Calculated properties

- SnCl<sub>4</sub> adsorbed on the clean NiSi(010) surface, indexed in the Pnma setting with b shortest, coverage 0.89 per nm², intact: r2SCAN+rVV10 (remark: partly dissociated, with a bond stretched by over 18%; the thin slab distorts; the surface is metastable, as it has a lower form; at best metastable, as a reacted form is lower in r2SCAN+rVV10) length of the shortest adsorbate-to-surface Sn-Si bond 2.74 Å, length of the shortest adsorbate-to-surface Cl-Ni bond 2.33 Å, length of the shortest adsorbate-to-surface Cl-Si bond 2.20 Å, maximum adsorption-induced Sn–Cl bond length change 0.502 Å